Computed values

At the rev-vdW-DF2 level, N(ads) on bare Cu(110), atomic adsorption (coverage 0.93 per nm²) (remark: the same calculation in r2SCAN+rVV10 missed its lab check) shows an adsorption energy, negative when adsorption is favourable of -4.21 eV and an E_ads (vs. ½ N2) of 0.95 eV. According to DFT-r2SCAN, an O atom (bonded to 2 Ga and 1 Zn; 3.95 Å from the defect) at interstitial H (charge +1; as a hydroxyl; nearest metals Zn at 2.3 Å, Zn at 2.3 Å, Zn at 2.4 Å, Zn at 2.6 Å and Zn at 2.9 Å) in a-Ga-Zn-O (cation ratio Ga:Zn = 1:5) (remark: not checked against measurements; a learned potential made the glass; without the cell's charged background, about 0.2 eV higher per unit of positive charge; with the core hole its sign may differ) has an O 1s binding energy shift in the initial-state approximation, relative to the O mean in the pristine film of 0.24 eV and an O 1s BE shift (initial state only, same atom, defective minus pristine) of -0.05 eV. According to PBEsol on r2SCAN+rVV10 geometries, a t-HfO2 (101) slab in vacuum (P42/nmc, 6 cation layers) (indexed on a 3.6 × 3.6 × 5.2 Å cell, with 2 H2O taken up on each face, doped with 2 Y for Hf and 1 O vacancy per 45 Å² cell, dopants in the outermost cation layer at the face with the lower vacuum level before doping) (remark: the same calculation in r2SCAN+rVV10 missed its lab check; includes the doped film's leaving its phase; the doped film is only metastable with the dopants in the middle) has a segregation energy ΔE_seg (zero for Y at the film centre, negative = more stable) of -0.258 eV per Y. At the ωB97X-D3(BJ) level, the pre-reactive complex for gas-phase ligand exchange between GaH2(C2H5) and AlH3 to form GaH3 and AlH2(C2H5) (singlet) shows a separation of the aluminum and carbon atoms between which the reaction forms a bond of 3.87 Å and a Mayer bond index of the Al-C bond that the reaction creates of 0.00. At the B2GP-PLYP-D3(BJ)//ωB97X-D3(BJ) level, the gas-phase dissociative ionization e⁻ + Fe(CO)3(py) → Fe(CO)2(py) + CO⁺ + 2 e⁻ (py: pyridine) (remark: not checked against measurements; spin-contaminated) shows a thermochemical threshold at 0 K of 15.98 eV. According to DFT-r2SCAN, an O vacancy with extra H near the As-terminated In0.5Ga0.5As(001)/Al2O3 interface (5.2 Å into the amorphous Al2O3 from interface 1, the upper As-terminated (001) face of In0.5Ga0.5As against Al2O3) (remark: one site in one model; one charge is only metastable; the passivant doesn't stay bonded at the defect; includes a wider rearrangement of the stack; the same calculation in HSE06 missed its lab check) has a thermodynamic charge transition level ε(+3/+1) referenced to the In0.5Ga0.5As valence band maximum of -0.75 eV. At the r2SCAN molecular dynamics level, one impact of a neutral 50 eV Ar atom on AlN(0001), with NH2 on three in four of the top Al atoms and NH3 on the rest (incident along the normal, on a line that passes 0.88 Å from H 0.5 Å above the top and 0.77 Å from H 0.3 Å above the top, slab at 0 K, depths below the host's highest atom, negative above it) (remark: one trajectory, not a mean) shows a ΔE_pot(t = 0.8 fs) of -0.02 eV, a ΔE_pot(t = 5 fs) of 0.24 eV, a ΔE_pot(t = 9.2 fs) of 2.66 eV, a ΔE_pot(t = 13.5 fs) of 11.78 eV, a ΔE_pot(t = 14.4 fs) of 13.67 eV and a ΔE_pot(t = 19.3 fs) of 21.54 eV. According to DFT-PBEsol, the band of the Si-H stretch of SiH bonded to three Si (one mode per cell) beside the reacting site before the step SiH3CH3(g) → SiH2CH3* + H* (at two bonded surface atoms (bare Si and bare Si)) on H-terminated Si(110) (apart from the reaction site) (1.3 nm² cell) has an average bond length for the stretching mode of 1.507 Å.